Simulation summary

- CaAuBi2 [P4/nmm]: GGA-PBEsol incompressibility 55 GPa